First-principles data

r²SCAN predicts that a-InGaZnO (In:Ga:Zn = 3:1:2) with one O atom replaced by F (for EF at the conduction band minimum and ½F2 and ½O2 reservoirs, at the oxygen site formerly bound to indium at 2.03, 2.05 and 2.08 Å) (remark: a learned potential made the glass; not checked against measurements; one site in one model) has a formation energy in charge state +1 of -1.11 eV.
HSE06 predicts that an O vacancy near the interface of amorphous HfO2 on amorphous InGa3Zn2O8 (0.9 Å into the amorphous HfO2 from interface 2, at a site bonded to 2 Hf + 1 Zn, Fermi level at the VBM of amorphous InGa3Zn2O8, against O2 molecules) (remark: one site in one model; not checked against measurements) has a defect formation energy in charge state +1 of 1.75 eV.